Computed values

According to GGA-PBE, the Al$_{4}$PBi$_{2}$Sb(11$\bar{2}$0) surface in #156 (t$_{film}$ = 4.3 Å) has an average nearest-neighbor distance of 2.561 Å, a film thickness (nucleus to nucleus) of 3.083 Å and a minimum atomic pair distance r$_{min}$ of 2.317 Å.
At the HSE06@PBE level, GeSiO$_{4}$ in #20 shows a calculated E$_{g}$ of 6.1 eV.